Simulation summary

r2SCAN+rVV10//rev-vdW-DF2 gives hydrogen transfer from adsorbed SiH2 to the Si-terminated HfSi(210) surface (b < c < a setting) to form adsorbed SiH (remark: the same calculation in rev-vdW-DF2 missed its lab check) an E_TS − E_IS, with the adsorbed reactant as initial state of 0.62 eV.

r2SCAN+rVV10//rev-vdW-DF2 gives the reaction NH* → H* + N* on Ni-terminated δ-Ni2Si(100) (axes b < a < c) (remark: the same calculation in rev-vdW-DF2 missed its lab check) an E_TS − E_IS, with the adsorbed reactant as initial state of 1.49 eV.

r2SCAN+rVV10//rev-vdW-DF2 predicts that the dissociation of adsorbed CFO into adsorbed CF and O on Ir(211) (remark: the same calculation in rev-vdW-DF2 missed its lab check) has an E_TS − E_IS, with the adsorbed reactant as initial state of 1.54 eV.

optB88-vdW//rev-vdW-DF2 predicts that the dissociation step *CF3C(O)O → *CF3 + *CO2 on the (111) facet of Rh (remark: the same calculation in rev-vdW-DF2 missed its lab check) has an E_TS − E_IS, with the adsorbed reactant as initial state of 1.86 eV.

rev-vdW-DF2 gives the dissociation of adsorbed SiH2Br into adsorbed SiHBr and H on Mo(110) (remark: this method missed its lab check) an E_TS − E_IS, with the adsorbed reactant as initial state of 0.11 eV.

rev-vdW-DF2 predicts that the dissociation of adsorbed BHF2 into adsorbed BF2 and H on Ru(0001) (remark: this method missed its lab check) has an E_TS − E_IS, with the adsorbed reactant as initial state of 0.01 eV and a TS energy vs. gas-phase reactant of -0.97 eV.

rev-vdW-DF2 gives the reaction SiH4* → SiH3* + H* on Si-terminated C54-TiSi2(111) precovered with 10.3 Cl per nm² (1.36 nm² cell) (remark: this method missed its lab check on clean surfaces' barriers; the surface itself rearranges; the layer rearranges into a lower form than its reference; the layer has a lower arrangement that the search missed; counts from the reactant's rearranged layer; the top may be too high, as its layer is in a higher form than the reactant's; may include a further rebuilding of the surface) an E_TS − E_IS, with the adsorbed reactant as initial state of 0.99 eV.

optB88-vdW//rev-vdW-DF2 gives cleavage of hydrogen from surface-bound SiH3Cl, with SiH2Cl and H both staying adsorbed, on NbSi2(10-12) terminated by silicon (remark: the same calculation in rev-vdW-DF2 missed its lab check) an E_TS − E_IS, with the adsorbed reactant as initial state of 0.03 eV and a TS energy vs. gas-phase reactant of -0.81 eV.